| Crystal | Symmetry | System | Method | Remark | Result | experiment |
|---|---|---|---|---|---|---|
| Al4SnO8 | C2/m | - | SevenNet-0 (machine-learned potential) | without LO-TO splitting | ω_max(Γ) 787 cm-1 | - |
| BeGeAs2 | R3m | - | PET-MAD-S 1.6 (machine-learned potential) | - | bulk elastic modulus 67 GPa | - |
| WMoSe3Te | P3m1 | - | PBE | doubtful: it includes the strain energy of another functional's geometry | heat of formation -0.45 eV per atom | - |
| Y2O3 | P-421c | +0.8% biaxial strain in the (110) plane | HSE06@PBE | - | computed minimum direct energy gap 4.971 eV | unstrained Y2O3 (cubic, Ia-3): band gap 5.6 eV |